Calculated properties

We ran HSE06 (partly with r2SCAN force constants) + T-matrix and Boltzmann transport on Hf incorporated on the Si sublattice (Hf_Si) in 4H-silicon carbide (4H polytype, quasi-cubic (k) Si site, neutral, 1e20 defects/cm³, averaged over directions) (remark: the same calculation in r2SCAN missed its lab check; from a small supercell, whose images affect the defect strongly) and found that its lattice thermal conductivity at 300 K (free paths limited by boundaries to 20 nm) is 26.4 W/(m K), its lattice thermal conductivity at 300 K (free paths limited by boundaries to 100 nm) is 55.8 W/(m K) and its lattice thermal conductivity at 300 K (free paths limited by boundaries to 1000 nm) is 84.1 W/(m K).